Computed values

We ran r2SCAN-D4//ωB97X-D3(BJ) on an intermediate of the gas-phase ligand exchange Ta(CH3)3Cl2 + AlH3 → TaH(CH3)3Cl + AlH2Cl (singlet, with both the old and the new bonds) (remark: not checked against measurements) and found that its H − H(separated reactants) at 298 K is -88.5 kJ mol⁻¹. When a Si dangling bond (backed by three C) with added Cl near the interface of SiO2 on the polar faces of 4H-SiC (0.8 Å into the 4H-SiC from interface 1, the Si face, (0001), of 4H-SiC against SiO2) is calculated with r2SCAN (remark: one site in one model; the site was built around H, so may be tight; a lower structure may be missing; not checked against measurements), the Cl binding energy at fixed charge state q = 0 (free-atom reference, positive = bound) is 3.00 eV, the Cl binding energy EB w.r.t. the free atom in the p-type limit (EF at the VBM of 4H-SiC, positive means bound) is 1.74 eV, the binding energy relative to an isolated Cl atom with the Fermi level at midgap of 4H-SiC (positive = bound) is 3.00 eV and the energy released on binding a free Cl atom with the Fermi level at the bottom of the 4H-SiC conduction band is 3.00 eV. We ran r2SCAN+rVV10 on the Cl/O/Ru(0001) coadsorption system (15.9 Cl/nm² added to 1/4 ML of hcp-site O in a 2×2 pattern) (1.01 nm² supercell) (remark: a rebuilt layer, which a real surface needn't reach; from a provisional projection) and found that its mean ICOHP before surface modification of the Ru–O and Ru–Ru backbonds that stay unbroken (surface Ru that binds 1 of the added Cl atoms) is -1.69 eV and its ICOHP_avg of unbroken back bonds to O and Ru (modified surface, surface Ru bonded to 1 added Cl) is -1.75 eV. We ran RPBE//rev-vdW-DF2 on N(CH3)3/Al3Sc(111), Al/Sc-terminated surface (supercell area of 1.16 nm²) (remark: not checked against measurements) and found that its average adsorption energy per adsorbate at a coverage of 0.9 nm⁻² (negative if bound) is -0.22 eV, its average adsorption energy per adsorbate at a coverage of 1.7 nm⁻² (negative if bound) is -0.09 eV, its average adsorption energy per adsorbate at a coverage of 2.6 nm⁻² (negative if bound) is 0.03 eV and its average adsorption energy per adsorbate at a coverage of 3.4 nm⁻² (negative if bound) is 0.15 eV.